Ge4 La2 Pd3 Zn1 (C222), Sn_Ge (site 2 of 3), 1 of 12 replaced by r2SCAN+SOC -> density of states within about 0.4 eV of the Fermi level 0.390 states/eV per atom
Ag1 Ba1 Bi1 (P63/mmc), La_Ba, 1 of 8 replaced by GAM -> calculated gap between filled and empty levels 0.000 eV
Ta2GaC MAX phase (P63/mmc), Y substituting for Ta, 1 in 16 by GGA-PBEsol -> density of states within about 0.4 eV of the Fermi level 0.350 states/eV per atom
Rh2Pt3 (I4/mmm), neutral Rh vacancy, 45-atom cell, Rh-rich by r²SCAN -> formation energy 0.82 eV
Ba2 O6 Sr1 Ta1 (C2/m) by GGA-PBEsol -> elastic Debye temperature 306.9 K
Bi1 O1 S2 Te1 (P4/nmm), (101) facet, 11.3 Å thick film by HSE -> calculated band gap 0.00 eV
Ag1 Pd1 Sc1 (I4mm) by r²SCAN -> formation energy -0.60 eV per atom
Mg2RhAu (P4/mmm), (110) surface, 11.4 Å film by MS-B86bl -> work function 4.26 eV
Ir1 Pd2 Te6 (P-31m), neutral V_Pd, 27-atom simulation cell, with respect to the elemental phases by r2SCAN+SOC (remark: doubtful: it includes the strain energy of another functional's geometry) -> formation energy 1.47 eV
SrCdAsI (R-3m), sheet, 2 layers by optB88-vdW -> mean electron effective mass 0.08 electron masses
O3 S5 Sc4 Sr2 (Amm2) by r²SCAN -> volume 18.4 Å³ per atom
Ag1 La1 Zn2 (Fm-3m) by HSE -> density of states within about 0.4 eV of the Fermi level 0.392 states/eV per atom
Al4 As3 P1 (P3m1) by WC -> hole mass (harmonic mean over directions) 0.311 m_e
Al2 S1 Se2 (I41md), neutral V_S, 30-atom simulation cell, with respect to the elemental phases by r2SCAN+D4 -> formation energy 3.83 eV
Cs2PdBi2 (C2/c), K substituting for Cs (18-fold site), 1 in 12 by HSE -> substitution energy 0.25 eV
Cd2 Mg2 S3 Te1 (Cmmm), neutral Cd_Mg, 32-atom host supercell by HSE -> density of states within about 0.4 eV of the Fermi level 0.050 states/eV per atom
O5 Ta1 V1 (Pmc21), neutral Cu_i, 28-atom host supercell by r2SCANh -> calculated widest gap near the Fermi level 0.746 eV, calculated gap between filled and empty levels 0.244 eV, net spin moment of the cell 1 μB, largest spin moment on one atom 0.692 μB
In1 Mg2 N1 (R-3m), (11-20) facet, 4.8 Å thick film by r2SCAN+D3(BJ)-ATM -> density of states within about 0.2 eV of the Fermi level 0.297 states/eV per atom
Mn1 Pt2 Ta1 (I4/mmm), (100) facet, 3.9 Å thick film by GGA-PBEsol -> surface energy 2.61 J/m²
Al4 Ga4 N7 O1 (R3m), mid pair by GGA-PBEsol (remark: doubtful) -> interaction energy of the pair (negative for attraction) 0.231 eV
N2 Y1 Zr1 (R-3m) by GGA-PBEsol -> bulk modulus 220 GPa
LiSc2BiO6 (R3) by GGA-PBEsol -> static dielectric constant 17.3
Au3 Mg2 Y3 Zn1 (Amm2), (010) facet, 19.5 Å thick film by r²SCAN -> calculated band gap 0.00 eV
Ba1 Na1 O12 Sr3 Ta3 (R-3m) by r2SCAN+rVV10 (remark: doubtful) -> hole mass (harmonic mean over directions) 1.149 m_e